Task: estimate the r2SCAN+rVV10 result for the (230) surface of MgAl2SiN4 [Pmn21].
Answer: E_surf 2.4 J/m^2

Task: estimate the r2SCAN+rVV10 result for the (017) surface plane of Sb5B24O2N22Br6F [P1] (remark: may be polar).
Answer: E_surf 0.2 J/m^2

Q: What does r2SCAN+rVV10 give for the (001) surface plane of Mo3V4O19 [P2_1/m]?
A: The E_surf is 0.2 J/m^2.

Q: What does r²SCAN give for the (100) surface of Ba4Mn2Hf2O11 [P42/mmc] (remark: may be polar)?
A: The E_surf is 1.1 J/m^2.

Task: estimate the r²SCAN result for the (-112) surface plane of ordered Hf0.25Zr0.75O2 [P-1].
Answer: E_surf 1.4 J/m^2

Task: estimate the r2SCAN+rVV10 result for the (32-51) surface plane of RuMnTc3V3 [R-3m].
Answer: E_surf 3.5 J/m^2

Task: estimate the r²SCAN result for the (01-12) surface of RbLi(NO3)2 [R-3].
Answer: E_surf 0.2 J/m^2

Task: estimate the r²SCAN result for the (11-20) surface of Mg2V2Rh5Al [R-3m].
Answer: E_surf 1.8 J/m^2

Task: estimate the GGA-PBEsol result for the (104) surface plane of RhFe3Y2Ge4 [P-4m2] (no spin).
Answer: E_surf 1.7 J/m^2

Q: What does r²SCAN give for the (101) surface of BeB9O13(OH)3 [P1]?
A: The E_surf is 0.6 J/m^2.

Task: estimate the r²SCAN result for the (100) surface plane of SbSI [Pnma].
Answer: E_surf 0.1 J/m^2

Task: estimate the r²SCAN result for the (10-12) surface of NiAs-type CrTe [P63/mmc].
Answer: E_surf 0.5 J/m^2

Task: estimate the r²SCAN result for the (112) surface of ZrTi3CrMn3Fe4 [Cm].
Answer: E_surf 2.3 J/m^2

Q: What does GGA-PBEsol give for the (201) surface plane of BeFe4V2Si [P4/mmm] (no spin)?
A: The E_surf is 3.7 J/m^2.

Task: estimate the r²SCAN result for the (011) surface of TaWNi6 [Pmm2] (no spin).
Answer: E_surf 2.9 J/m^2

Q: What does r²SCAN give for the (010) surface plane of TiCu2Cs2Te4 [C222]?
A: The E_surf is 0.3 J/m^2.

Task: estimate the r2SCAN+rVV10 result for the (01-2) surface plane of C42H22O2N6S8 [P-1].
Answer: E_surf 0.2 J/m^2

Task: estimate the r²SCAN result for the (210) surface plane of AlPO4 [P-43m] (remark: may be polar).
Answer: E_surf 2.0 J/m^2

Q: What does GGA-PBEsol give for the (110) surface of Ca2CuNiN2 [P42/mnm]?
A: The E_surf is 1.5 J/m^2.

Task: estimate the r2SCAN+rVV10 result for the (121) surface of NaTlBr4 [P212121].
Answer: E_surf 0.2 J/m^2

Task: estimate the r2SCAN+rVV10 result for the (0001) surface plane of HgRb2P [R-3m].
Answer: E_surf 0.2 J/m^2

Q: What does r2SCAN+rVV10 give for the (001) surface of Tl2Cd3Te4 [Ibam]?
A: The E_surf is 0.2 J/m^2.

Task: estimate the r²SCAN result for the (100) surface plane of Al5Os8Re2Ta5 [I4/mmm].
Answer: E_surf 3.1 J/m^2

Q: What does r²SCAN give for the (110) surface of NiB [Cmcm] (no spin)?
A: The E_surf is 2.0 J/m^2.

Task: estimate the r²SCAN result for the (130) surface plane of Fe4LuSi2 [Pnnm].
Answer: E_surf 2.1 J/m^2

Task: estimate the r2SCAN+U result for the (0001) surface of Ba2NiTe3O12 [R-3m].
Answer: E_surf 0.9 J/m^2

Q: What does r²SCAN give for the (100) surface plane of Al3MnN4 [P-4m2]?
A: The E_surf is 2.1 J/m^2.

Task: estimate the r2SCAN+rVV10 result for the (11-21) surface of NbFe2 [P6222] (remark: perhaps lowered by a distortion).
Answer: E_surf 2.3 J/m^2

Task: estimate the r2SCAN+D4 result for the (10-1) surface plane of As2Se3 [P2_1/m].
Answer: E_surf 0.2 J/m^2

Task: estimate the r²SCAN result for the (211) surface plane of Si7C [P-43m].
Answer: E_surf 1.2 J/m^2

Task: estimate the r²SCAN result for the (121) surface plane of AlW4 [I4/m].
Answer: E_surf 3.1 J/m^2

Task: estimate the r²SCAN result for the (112) surface plane of SnAlLiSe4 [I-4].
Answer: E_surf 0.6 J/m^2